Calculated properties

| Crystal | Symmetry | Case | Method | Remark | Result | observed |
|---|---|---|---|---|---|---|
| orthorhombic La5Al2 | Ibam | (112)-oriented surface | r2SCAN | - | surface energy 0.8 J/m2 | - |
| cubic Pb31VSe32 | Pm-3m | - | r2SCAN+rVV10 | - | shear modulus 30 GPa; Young's modulus 77 GPa | - |
| orthorhombic Y2ZrO5 | Pnma | - | r2SCAN | - | shear modulus 104 GPa; Young's modulus 263 GPa | - |
| cubic Zr3AlO | Pm-3m | - | r2SCAN+rVV10 | the magnetic order is undecided | largest atomic moment 0.09 μB; magnetisation 0.10 T; size of the spin polarisation at Fermi level 4 %; lead of parallel spins over the best other order 1 meV per magnetic atom | - |
| tetragonal ZrO2 | - | - | r2SCAN+rVV10 | - | shear modulus 78.6 GPa; Young's modulus 208 GPa | Young's modulus 210 GPa (tetragonal, ceramic, approximate value, Y2O3-stabilised); ZrO2 (monoclinic, P21/c): shear modulus 97 GPa (polycrystal, extrapolated to zero porosity) |
| tetragonal Pd3PtS4 | P42/m | - | r2SCAN | - | energy of formation -0.5 eV/atom | - |
| orthorhombic Mn3Ni | Pmm2 | - | r2SCAN | the magnetic order is undecided | largest atomic moment 3.63 μB; magnetisation 0.00 T; size of the spin polarisation at Fermi level 0.00 %; lead of parallel spins over the best other order -185 meV per magnetic atom | - |
| orthorhombic BiSnSe2I | Pnma | - | HSE06 | - | calculated least direct gap 1.45 eV; calculated band gap with spin-orbit coupling 0.88 eV | - |
| SrAlSiN3 | P21 | - | HSE06 | - | complexity factor of the electrons in HSE06 1.8; electron mass in HSE06, in the lightest direction 0.53 mₑ; electron mass in HSE06, in the heaviest direction 1.15 mₑ; least vertical distance from the electrons' band to the next, near its edge, in HSE06 0.22 eV; assured complexity factor of the electrons in HSE06 1.7; assured density-of-states mass of the electrons in HSE06 1.05 mₑ | - |
| orthorhombic Nb3N | Pnma | (100)-oriented surface | LDA | - | work function 4.0 eV | - |
| rhombohedral Nd2Fe4Ir13 | R3m | - | r2SCAN | - | shear modulus 104 GPa; Young's modulus 272 GPa | - |
| monoclinic ScSb15O24 | Pm | - | r2SCAN | - | electrons' distance to the next band at their edge 0.40 eV; holes' least distance to the next band, among the states near their edge 0.02 eV; hole mass in the lightest direction 2.64 mₑ; hole mass in the heaviest direction 32.62 mₑ; distance from the holes' edge to the other spin's 0.00 eV; holes' distance to the next band at their edge 0.18 eV | - |
| tetragonal Ag2CuSbTe4 | I-42m | (102)-oriented surface | r2SCAN+rVV10 | - | surface energy 0.3 J/m2 | - |
| Ca3Al2As4 | C2/c | (101) surface | r2SCAN+rVV10 | - | ionization energy 4.3 eV | - |
| monoclinic Ba2SrMoO6 | P21/c | - | the study of doping limits (r2SCAN, against HSE06's band edges) | - | p-type doping limit above the valence-band top 1.79 eV | - |
| orthorhombic Ca3Pt2Bi3 | Cmcm | (170)-oriented surface | r2SCAN | perhaps lowered by a distortion | surface energy 0.6 J/m2 | - |
| monoclinic Hf15AgSi16 | Cm | - | r2SCAN | - | volume 17 Å³/atom | - |
| cubic perovskite SrSnO3 | - | - | HSE06 | - | energy of formation -2.2 eV/atom | - |
| Y3MoO6 | R-3 | (11-23) surface | r2SCAN | - | ionization energy 3.4 eV | - |
| orthorhombic YZr4N6 | Cmcm | ion: Cu, by: interstitial, directions: 1 | a learned potential (on structures that it relaxed and DFT didn't) | - | migration barrier for interstitial Cu along the easiest path, by a learned potential 3.86 eV | - |
| rhombohedral Al31ReO48 | R3 | - | r2SCAN | - | density 4.32 g/cm³; energy above competing phases 45 meV/atom; cohesive energy 6.40 eV/atom | - |
| ε-TaN | P-62m | - | r2SCAN | - | elongation of the equilibrium shape 1; flatness of the equilibrium shape 1.223; share of the equilibrium shape on its main form of face 52 %; mean surface energy of the equilibrium shape 2.77 J/m²; formation energy of a 5 nm particle -1.110 eV per atom; sphericity of the equilibrium shape 0.95 | - |
| AuCd-type NbPt | - | - | r2SCAN | - | volume 16 Å³/atom | - |
| hexagonal Ga4GeC4 | P63mc | - | r2SCAN+rVV10 | - | volume 12 Å³/atom | - |